Computed values

Formula  Case  Functional  Remark  ¹⁷O quadrupole coupling constant (C_Q) [MHz]
amorphous InGaZnO4 (cooled at 3 K/ps)  O atom (bonded to 2 In and 3 Zn; to 2 In and 2 Zn without the defect; 2.66 Å from the defect) at an O vacancy holding one H (charge -1; as H on metal; the missing O was bonded to 1 In, 1 Ga and 2 Zn; nearest metals Zn at 1.6 Å, Zn at 1.9 Å, Ga at 2.2 Å, In at 2.6 Å and Ga at 3.0 Å)  HSE06 on r²SCAN geometries  such values missed their lab check; a learned potential made the glass; metals trap two of the electrons, and in HSE06 such forms are almost never as stable as charge +1; the sign means little, as η is near 1  1.61